Simulation summary

- Hf2S (No. 194), In_{Hf} defect, 1 of 16 replaced: rSCAN (remark: doubtful: it includes the strain energy of another functional's geometry) energy of substitution 1.19 eV
- D1a WNi4: HISS+SOC calculated VBM–CBM gap 0.00 eV
- titanite-type CaGe2O5 (No. 15), Ta_{Ge} defect (6-fold site), 1 of 8 replaced: LDA (remark: doubtful: it includes the strain energy of another functional's geometry) energy of substitution -2.68 eV
- CaLa2RhS4O2 (P-1): HSE06 (remark: doubtful: it includes the strain energy of another functional's geometry) formation energy from the elements -2.03 eV/atom
- ZrSn4S4Se6 (No. 156), Sb_{Se} defect (site 4 of 6), 1 of 18 replaced: HSE06+D3(BJ) calculated E_gap (HOMO-LUMO) 0.000 eV
- Cr3Pd (No. 223): SevenNet-l3i5 (machine-learned potential) atomic volume 12.8 Å3/atom
- Ga3N2P (No. 156), (11-20) surface plane, thickness t = 5.1 Å: PBEsol conduction band minimum below the vacuum level 4.42 eV
- CeRh2Ge2 (No. 139): EV93 (remark: doubtful) near-EF spin polarization 47.29 %, largest atomic spin magnetic moment 0.681 Bohr magnetons; vs measured: ordered moment 2.15 μB (for Ce)
- Sn2SiGe3 (I-4m2), neutral Ge-on-Sn antisite, 30-atom cell: HSE06 average DOS within approximately ±0.4 eV of the Fermi level 0.014 states/eV per atom
- Ba2IrCuO6 (No. 87), H_{i}^{×} defect, supercell of 30 atoms: PBEsol (remark: not the ground state) average DOS within approximately ±0.4 eV of the Fermi level 0.523 states/eV per atom, near-EF spin polarization 15.69 %, net magnetic moment of the simulation cell (spin only) 9.234 Bohr magnetons, largest atomic spin magnetic moment 1.108 Bohr magnetons
- Ti4C3As (No. 12): r2SCAN cell length a 5.460 Å, cell parameter along the b axis 3.149 Å, lattice constant c 11.09 Å, crystallographic density Dx 5.340 g/cm^3, nearest-neighbor distance averaged over all atoms 2.196 Å, mean separation ⟨d⟩ between arsenic and its 6 closest neighbors 2.626 Å
- Mn3Sb2 (R-3m), (10-11) surface, 4.5 Å film: r2SCAN (remark: doubtful) electron work function 4.39 eV
- TaNbV2N4 (No. 187), F_{N} defect (next to 3 Ta and 3 V), 1 of 16 replaced: r2SCAN (remark: doubtful: the cells may be in different spin or electronic states, so their differences needn't come from the stated change) energy of substitution 0.67 eV
- Zr2TiVN4 (No. 160), (11-20) surface plane, thickness t = 7.7 Å: PBEsol electron work function 3.11 eV
- GaAl3PAs3 (No. 38): HSE06 calculated largest gap near EF 2.026 eV, calculated E_gap (HOMO-LUMO) 2.026 eV
- TiAgAl2 (I-4m2), (100) surface, 9.7 Å film: HSE06 electron work function 4.16 eV
- Sc2O, (101)-oriented film, ≈12 Å thick, Sc → Ga substitution at the outermost Sc sites: HISS+SOC average DOS within approximately ±0.2 eV of the Fermi level 0.413 states/eV per atom
- rocksaline MgMoN2, Te_{Mo} defect, 1 of 8 replaced: HSE06 calculated largest gap near EF 0.465 eV, calculated E_gap (HOMO-LUMO) 0.465 eV
- CoAgCu2 (No. 160): EAM (force field) elastic modulus C44 28.52 GPa, Poisson's ratio (Voigt–Reuss–Hill average) 0.382, longitudinal wave speed cL in a polycrystal 4.325 km s⁻¹, transverse acoustic velocity vT in polycrystalline form 1.889 km s⁻¹, ΘD (elastic) 268.1 K
- RuSn2 (I4/mcm), Ca substituting for Sn, 1 in 16: r2SCAN average DOS within approximately ±0.4 eV of the Fermi level 0.612 states/eV per atom
- FeCoPt5Ni3 (No. 8): r2SCAN average DOS within approximately ±0.4 eV of the Fermi level 0.807 states/eV per atom, near-EF spin polarization -55.65 %, largest atomic spin magnetic moment 3.336 Bohr magnetons
- Al5B2N7 (No. 160): PBEsol calculated largest gap near EF 2.645 eV, calculated E_gap (HOMO-LUMO) 2.645 eV
- SnGe4 (No. 8): LDA average DOS within approximately ±0.4 eV of the Fermi level 0.069 states/eV per atom
- BaSi (No. 62), V_{Ba}^{×} defect, 32-site supercell, μ_Si at the Si-rich limit: PBEsol formation enthalpy 1.24 eV
- FeIr5 (Cm), (010) surface, 4.1 Å film: HSE12s (remark: doubtful) electron work function 4.69 eV
- CaNiGe (No. 129), In_{Ge} defect, 1 of 8 replaced: optB88-vdW (remark: doubtful: it includes the strain energy of another functional's geometry) energy of substitution 0.74 eV
- Bi2Ge3O9 (No. 176), Ru_{Ge} defect, 1 of 6 replaced: r2SCAN+rVV10 cell length a 6.949 Å, lattice constant c 9.822 Å, ⟨dNN⟩ (dopant site, 4-fold coordination) 1.888 Å, volumetric strain based on volume per atom -1.341 %
- W2B (No. 140), Ir_{W} defect, 1 of 16 replaced: r2SCAN average DOS within approximately ±0.4 eV of the Fermi level 0.461 states/eV per atom
- MnCu2In (Fm-3m), Re substituting for Mn, 1 in 8: r2SCAN (remark: doubtful) net magnetic moment of the simulation cell (spin only) 29.11 Bohr magnetons
- Sc6Sn2O (No. 225), V_{Sn}^{×} defect, 36-atom supercell, referenced to the pure elements: r2SCAN formation enthalpy 3.93 eV
- H2CuSe2O6 (No. 14), Al_{Cu} defect, 1 of 4 replaced: r2SCAN (remark: not the ground state) energy of substitution -5.06 eV
- TiNb2C2 (No. 15): vdW-DF average DOS within approximately ±0.4 eV of the Fermi level 0.531 states/eV per atom